monoclinic HfO2, nearest-neighbor Ba(Hf)–Ta(Hf) pair, charge -2, spin 1/2, about C1 symmetry, nucleus: O with 1 Hf at 1.99 Å, 1 Ta at 1.99 Å and 1 Ba at 2.55 Å, 1.99 Å from the atom with the most spin | PBEsol on HSE06 geometries | ¹⁷O hyperfine coupling (A_xx + A_yy + A_zz)/3: 5.42 MHz | uniaxial hyperfine constant b of the oxygen-17 nucleus (A∥ = a + 2b): -2.96 MHz | oxygen-17 quadrupole coupling constant (QCC): -1.82 MHz | Voronoi spin population of the atom: 0.040 electrons